r2SCAN+rVV10 run on CsPd5ScTe2 [P4/mmm] finished: net moment = 0.00 μB/atom
r²SCAN run on Y3H2S2 [R-3m] finished: net moment = 0.00 μB/atom
r2SCAN+rVV10 run on ferroelectric lithium tantalate finished: net moment = 0.00 μB/atom
r2SCAN+rVV10 run on Ba3SnO [Imma] finished: net moment = 0.00 μB/atom
r²SCAN run on Pb2SiSe4 [P2/c] finished: net moment = 0.00 μB/atom
r²SCAN run on I4La4Os [C2/c] finished: net moment = 0.00 μB/atom
r2SCAN+rVV10 run on Cu8KSe8 [Cmmm] finished: net moment = 0.00 μB/atom
r²SCAN run on Mo2PH [P63/mmc] finished: net moment = 0.00 μB/atom
r2SCAN+rVV10 run on KLaHg2Se4 [P-3m1] finished: net moment = 0.00 μB/atom
r2SCAN+rVV10 run on bismuth selenoiodide (BiSeI) [P21/m] finished: net moment = 0.00 μB/atom
rev-vdW-DF2 run on 1T-platinum ditelluride finished: net moment = 0.00 μB/atom
GGA-PBE run on Al2GaSc [P4/mmm] finished: net moment = 0.00 μB/atom
r2SCAN+rVV10 run on alpha-tetraphosphorus tetrasulfide finished: net moment = 0.00 μB/atom
r²SCAN run on AlH2Na2Zn [R3m] finished: net moment = 0.00 μB/atom
r²SCAN run on GeNb6Sb [Pm-3] finished: net moment = 0.00 μB/atom
r²SCAN run on As2Pt4Se3Sn3 [R3] finished: net moment = 0.00 μB/atom